| compound | space group | theory | max. abs. magnetic moment per Cu atom (within atomic spheres) [μ_B] |
|---|---|---|---|
| CuAs2F8 | C2/m | HSE06 | 0.79 |